* InP (F-43m), coherent twin interface on the (111) plane, rotation-type twin, equibiaxial in-plane tensile strain of 2%, twin-to-twin separation 34 Å: HSE06 on r²SCAN geometries (remark: not checked against measurements; a shift away from the gap comes only from the repetition) computed decrease in band gap -0.017 eV, valence band edge shift with respect to the perfect crystal -0.005 eV, conduction band offset relative to the perfect crystal (positive upward) 0.011 eV
* HexSH adsorbed on α-cristobalite SiO2(101) with 2.4 OSiMe3 and 2.4 OH per nm², associative (non-dissociative) adsorption at 0.61 nm⁻²: r²SCAN+rVV10 (remark: one of several forms of this termination) net QTAIM charge of the adsorbate 0.04 e, vacuum-level change caused by the adsorbate -0.25 eV
* dissociation of adsorbed C₂H₆ into C₂H₅* and H* on Si-terminated CoSi₂(111): harmonic transition-state theory on RPBE//rev-vdW-DF2 (remark: the reactant is unbound in this method, so this means little) log10 kf(200 °C) in s⁻¹ -3.2, log10 kf(300 °C) in s⁻¹ -0.7, log10 kf(400 °C) in s⁻¹ 1.1
* OH on Ir(111) with 1.9 preadsorbed MeCp ligands per nm², in-plane cell area 1.61 nm²: optB88-vdW//rev-vdW-DF2 (remark: the same calculation in rev-vdW-DF2 missed its lab check on clean surfaces) formation energy (reference species: H₂O(g), H₂(g)) 0.06 eV
* baddeleyite-type HfO₂, titanium at an interstitial site (Tiᵢ), net magnetization 1 μB (q = +1), 0 μB (q = 0): DFT (r2SCAN) (remark: the spin is unsure; this method missed its lab check) (+/0) CTL above the VBM 4.04 eV, (+/0) CTL below the CBM 0.55 eV
* wurtzite AlN with Si on 18.8% of the cation sites and compensating vacancies on 6.25% of the cation sites, stress-free, one quasi-random Al36Si9N48 cell: r²SCAN+rVV10 crystallographic density 3.243 g/cm^3, effective polar phonon frequency perpendicular to the c axis 674 cm⁻¹, effective polar phonon frequency along c 594 cm⁻¹
* amorphous InGaZnO4 with 6.9 OH per nm², etch step *In + *OH + HF(g) + NH3(g) → *In-F + H2O(g) + NH3(g) (HF turning OH into H2O, with NH3 as the proton's relay, with its F going to In), 1.16 nm² cell: r²SCAN+rVV10 (remark: not checked against measurements; one patch of a glass that a learned potential made; the surface is metastable, as it has a lower form) E_ads of both molecules together before reaction (negative if bound) -1.59 eV, overall reaction energy at the most favorable site found, separated reactants to separated products -0.45 eV, final-state energy before desorption, relative to the separated reactants -1.86 eV
* InMe3 adsorbed on bare In0.5Ga0.5As(110), coverage 0.69 per nm², intact: RPBE-D3//r²SCAN+rVV10 (remark: the same calculation in r2SCAN+rVV10 missed its lab check; partly dissociated, with a bond stretched by over 18%; the alloy is an ordered stand-in) adsorption energy (negative if bound) -1.15 eV
* H-atom loss on electron ionization of gaseous C₂HF₃ (products: C₂F₃⁺ + H + 2 e⁻), parent molecule: trifluoroethylene: CCSD(T)//ωB97X-D3(BJ) (remark: a ground state's spin is unsure) thermochemical reaction threshold ΔE(0 K) 15.13 eV
* Si₃₂P₄O₇₄ model of phosphosilicate glass with one phosphorus atom per eight silicon atoms, one NO molecule, solute at rest in its lowest-energy site in one amorphous cell, centred 2.89 Å from the nearest atom of the solute-free host, minimum solute–host separation r(N–O) = 2.70 Å: r²SCAN+rVV10 (remark: the glass is a bond-switching model; the search can miss sites where the gas takes an electron or reacts) largest harmonic wavenumber of the guest species with the host immobilized 1970 cm⁻¹, 2nd highest harmonic frequency of the guest (host atoms fixed) 210 cm⁻¹, 3rd highest harmonic vibrational wavenumber of the guest in the rigid glass 130 cm⁻¹, 4th highest guest harmonic frequency in the frozen-host approximation 110 cm⁻¹, 5th highest guest harmonic frequency in the frozen-host approximation 100 cm⁻¹, 6th highest guest harmonic frequency in the frozen-host approximation 60 cm⁻¹
* near-interface Si dangling bond with two C and one N back-bonds at nitrided SiO2 on 4H-SiC(11-20), 0.6 Å into the 4H-SiC from interface 2, total charge -1, reaction: Si-H → bare Si + H in a nearby bond: HISS (remark: one path at one site in one model; the bonds that change differ from those named; the same calculation in HSE06 missed its lab check) energy of the transition state relative to the neutral passivated site alone and an electron at the conduction edge of 4H-SiC 3.20 eV, energy of the final state relative to the neutral passivated site alone and an electron at the conduction edge of 4H-SiC 2.87 eV
* In-Ga-Zn oxide (amorphous, 3:1:2 metal atomic ratio), O atom (bonded to 1 In, 1 Ga and 1 Zn at 1.85 to 2.19 Å), defect-free, melt-quenched sample 1: DFT (r2SCAN) (remark: such values missed their lab check; a learned potential made the glass; the sign means little, as η is near 1) ¹⁷O quadrupolar coupling constant C_Q 4.73 MHz, EFG tensor asymmetry 1
* Ru2Si (Pnma), interstitial Si: DFT (r2SCAN) (remark: not checked against measurements; a lower path may exist) migration volume ΔVm along [010] 0.7 Å^3, Vineyard attempt frequency along b 1.8 THz, absolute value of the imaginary vibrational frequency of the transition state for the hop along b 1.6 THz
* surface dissociation step SiCl₂CH₂CHCH₂* + * → SiClCH₂CHCH₂* + Cl* on Ni/Si-terminated NiSi(111): harmonic transition-state theory on r²SCAN+rVV10//rev-vdW-DF2 (remark: the same calculation in rev-vdW-DF2 missed its lab check on barriers; the surface itself rearranges) log10 kb (s⁻¹ per site, unit coverages) at 300 °C 6.0
* In-Ga-Zn oxide (amorphous, 3:1:1 metal atomic ratio), In atom (neighbours O at 2.10, 2.18, 2.21 and 2.21 Å; nearest metal In at 3.06 Å; 1.88 Å from the defect) with the most spin in its sphere at an O vacancy holding one H (charge 0; as H on metal; the missing O was bonded to 3 In; nearest metals In at 1.9 Å, In at 2.1 Å, In at 2.5 Å, Zn at 2.6 Å and In at 3.6 Å): LAK on r²SCAN geometries (remark: not checked against measurements; a learned potential made the glass; the isotropic part lacks core polarization; this form is never the stable one in HSE06) ¹¹⁵In isotropic hyperfine coupling constant 2516 MHz, smallest-magnitude principal value of the ¹¹⁵In hyperfine tensor 2429 MHz, intermediate-magnitude principal value of the ¹¹⁵In hyperfine tensor 2430 MHz, ¹¹⁵In HFCC (largest-magnitude principal component) 2689 MHz
* gas-phase DEA channel SiCl(OH)₂ + e⁻ → SiCl(OH)⁻ + OH: ωB97M-V//ωB97X-D3(BJ) (remark: not checked against measurements) thermochemical reaction threshold ΔE(0 K) 2.93 eV